Computed values

We ran HSE06 ΔSCF on r2SCAN geometries on a Zn atom (with a share of the trapped electrons; neighbours O at 2.05, 2.07 and 2.09 Å; nearest metal Ga at 2.49 Å; 3.54 Å from the defect) at an O vacancy (charge 0; the missing O was bonded to 2 Ga and 1 Zn; nearest metals Ga at 2.3 Å, Zn at 2.7 Å, Ga at 3.1 Å, Ga at 3.2 Å and Zn at 3.5 Å) in InGaZnO4 (amorphous) (remark: not checked against measurements; a learned potential made the glass; includes a lasting rearrangement of the glass) and found that its core-level Zn 2p binding-energy shift (relative to its element's mean in the defect-free film) is 0.05 eV. When a Zn atom (neighbours O at 1.97, 2.02 and 2.07 Å; H at 1.66 Å; nearest metal Zn at 2.60 Å; 1.66 Å from the defect) at interstitial H (charge -1; as H on metal; nearest metals Zn at 1.7 Å, Zn at 1.7 Å, Zn at 2.9 Å, In at 2.9 Å and Zn at 3.1 Å) in amorphous In-Zn oxide (In:Zn = 1:3) is calculated with HSE06 ΔSCF on r2SCAN geometries (remark: not checked against measurements; a learned potential made the glass; usually not the lowest form at this charge; without the cell's charged background, about 0.2 eV higher per unit of positive charge), the core-level Zn 2p binding-energy shift (relative to its element's mean in the defect-free film) is 0.27 eV. We ran LAK ΔSCF on r2SCAN geometries on a Zn atom (neighbours O at 1.92, 1.96, 1.97 and 1.99 Å; nearest metal Zn at 2.90 Å) in amorphous gallium-zinc oxide (1:5 Ga:Zn) (pristine structure from quench run 1) (remark: not checked against measurements; a learned potential made the glass) and found that its core-level Zn 2p binding-energy shift (relative to its element's mean in the defect-free film) is -0.13 eV. When a Zn atom (neighbours O at 1.90, 1.94, 1.94 and 2.02 Å; nearest metal Zn at 3.07 Å; 2.49 Å from the defect) at interstitial H (charge +1; as a hydroxyl; nearest metals Zn at 2.5 Å, Zn at 2.6 Å, Zn at 2.6 Å, Zn at 2.9 Å and Zn at 3.0 Å) in amorphous mixed oxide of indium, gallium and zinc in the atomic proportions 1:1:2 is calculated with HSE06 ΔSCF on r2SCAN geometries (remark: not checked against measurements; a learned potential made the glass; includes a lasting rearrangement of the glass; without the cell's charged background, about 0.2 eV higher per unit of positive charge), the core-level Zn 2p binding-energy shift (relative to its element's mean in the defect-free film) is 0.21 eV. When a random atom in amorphous mixed oxide of indium, gallium and zinc in the atomic proportions 1:3:2 (non-defective) is calculated with r2SCAN ΔSCF (remark: not checked against measurements; a learned potential made the glass), the core-level Zn 2p binding-energy shift (relative to its element's mean in the defect-free film, mean over the 6 sites where it's bonded to 5 O) is 0.00 eV.